With HSE06 on r2SCAN geometries, we obtain for a Ga atom (bonded to 4 O; 2.80 Å from the defect) at an O vacancy (charge +2; the missing O was bonded to 3 In; nearest metals In at 2.3 Å, In at 2.6 Å, In at 2.7 Å, Ga at 2.8 Å and Ga at 3.1 Å) in amorphous phase of InGaZnO4 (3 K/ps quench) (remark: such values missed their lab check; a learned potential made the glass) a ⁷¹Ga quadrupole coupling constant (C_Q) of 25.4 MHz.